Simulation summary

rev-vdW-DF2//r2SCAN+rVV10 predicts that the reaction [C6H6N]* + NiCp2 → C5H5* + [C6H6N]Ni(C5H5) (NiCp2 = bis(cyclopentadienyl)nickel) at a full inhibitor layer of aniline (bound by aniline → C6H6N* + ½ H2; 5.4 per nm²) on Cu (111), bare (1.48 nm² periodic slab model) (remark: not checked against measurements; a surface atom is drawn up, over an unknown barrier; from a constrained structure, not a true saddle) has an apparent activation energy relative to the separated reactants of 2.46 eV and an energy barrier with respect to the adsorbed state of 2.83 eV.

rev-vdW-DF2//r2SCAN+rVV10 gives the reaction O-H* + Hf(NMe2)4 → O-Hf(NMe2)3* + HNMe2 (Hf(NMe2)4 = tetrakis(dimethylamido)hafnium) at a full inhibitor layer of (dimethylamino)dimethyl(octyl)silane (bound by SiMe2(nOct)(NMe2) + H* → SiC10H23* + C2H7N; 2.8 per nm²) on amorphous SiO2 with 4.1 OH per nm² (1.45 nm² cell) (remark: not checked against measurements; a higher saddle may lie on the way; an unconfirmed saddle; one patch of a glass that a learned potential made; the slab has a lower form) an apparent activation energy relative to the separated reactants of 2.06 eV and an energy barrier with respect to the adsorbed state of 2.94 eV.

ωB97M-V//r2SCAN+rVV10 gives the reaction O-H* + HfCl4 → O-HfCl3* + HCl at a full inhibitor layer of trichloro(propyl)silane (bound by Si(nPr)Cl3 + H* → SiC3H7Cl2* + HCl; 2.5 per nm²), less one molecule per cell, on amorphous HfO$_{2}$ with 6.7 OH/nm² (1.19 nm² periodic slab model) (remark: not checked against measurements; one patch of a glass that a learned potential made) an apparent activation energy relative to the separated reactants of -1.09 eV, an energy barrier with respect to the adsorbed state of 1.07 eV, a transition-state destabilization by the inhibitor (positive if raised), inhibited minus uninhibited surface at their respective best sites of 0.51 eV, a ΔE$_{r}$ for forming the adsorbed products from the non-interacting reactants of -1.41 eV and a ΔE$_{r}$ for non-interacting reactants going to non-interacting products of -1.13 eV.

r2SCAN+rVV10 predicts that the reaction [C6H6N]* + RuCpEt(CO)2 → [C6H6N]Ru(C5H5)Et(CO)* + CO (RuCpEt(CO)2 = dicarbonyl(cyclopentadienyl)(ethyl)ruthenium) at a full inhibitor layer of aniline (bound by aniline → C6H6N* + ½ H2; 4.5 per nm²), less one molecule per cell, on clean TiN(100) surface (1.78 nm² periodic slab model) (remark: not checked against measurements; from a constrained structure, not a true saddle) has an apparent activation energy relative to the separated reactants of 2.46 eV and an energy barrier with respect to the adsorbed state of 3.34 eV.